Calculated properties

r2SCAN meta-GGA run on BaGa2B2O7 in Cmcm finished: energy above the hull (EAH) = 0.0 meV/atom, cohesive energy (E_coh) = 5.90 eV/atom, mass density = 4.59 g/cm^3
r2SCAN meta-GGA run on intermetallic Mn3Pd4Zn in I4/mmm finished: net magnetization = 0.00 Bohr magnetons per atom